Calculated properties

We ran HSE on CaZn2P2 [No. 164] and found that its net spin moment is 0.00 μB per atom. We ran r²SCAN on Zr2MoPd [P4/mmm] and found that its net spin moment is 0.00 μB per atom. We ran r²SCAN on CsAuSe [No. 63] and found that its net spin moment is 0.00 μB per atom. When ScTiN [No. 166] is calculated with GGA-PBEsol (remark: the magnetic order is undecided), the net spin moment is 0.06 μB per atom.